Computed values

Q: What does rev-vdW-DF2 give for MoBr2 on Si-terminated tetragonal MoSi2(112)?
A: The shortest bond from adsorbate Mo to surface Si is 2.48 Å, the shortest bond from adsorbate Mo to surface Mo is 3.22 Å, the shortest bond from adsorbate Br to surface Si is 2.45 Å and the Mo-Br bond length within the adsorbate is 2.71 Å.